Task: estimate the DFT (r2SCAN) result for L21 Ni<sub>2</sub>MnSi.
Answer: formation energy -0.44 eV per atom